First-principles data

With r2SCAN+rVV10, we obtain for the ligand transfer F* + Sn(acac)2 → acac* + SnF(acac), which hands acac to a top Al atom (originally bonded to 5 F) on amorphous AlF3 (1.39 nm² cell) (remark: this method missed its lab check on barriers; a higher saddle may lie on the way; a lower path may exist; one site of one small amorphous model; the barrier may be largely the molecule's release from another site; the saddle may be that of another motion) an activation barrier relative to the adsorbed state of 2.28 eV, an ETS relative to the separated reactants of -0.08 eV and a transition-state energy relative to the adsorbed products of 1.28 eV.
Calculations on a surface O atom (bonded to 4 Zn; 1.6 Å below the adsorbate-free surface's top heavy atom) beside intact adsorbed EtSH on wurtzite ZnO(10-10) face after fluorination to 11.9 F atoms per nm² (coverage 0.75 per nm²) with r2SCAN+rVV10 (remark: the surface is metastable, as it has a lower form; a bond of the surface opens) yield a minimum O–Zn bond length of 1.87 Å and a maximum bond distance r_max(O–Zn) of 2.27 Å.
Calculations on an O atom (bonded to 4 In; 3.59 Å from the defect) at an O vacancy holding two H (charge +2; as one H on metal and a hydroxyl; the missing O was bonded to 3 In; nearest metals In at 1.9 Å, In at 2.2 Å, In at 2.7 Å, In at 3.1 Å and In at 3.3 Å) in a-InZnO (In:Zn = 5:1) with LAK on r2SCAN geometries (remark: such values missed their lab check; a learned potential made the glass) yield a ¹⁷O C_Q of 3.19 MHz.
Calculations on an O atom (bonded to 2 Ga and 2 Zn at 1.96 to 2.09 Å) in a-GaZnO (Ga:Zn = 2:1) (defect-free, quenched sample 4) with HSE06 on r2SCAN geometries (remark: such values missed their lab check; a learned potential made the glass) yield a ¹⁷O C_Q of 2.01 MHz.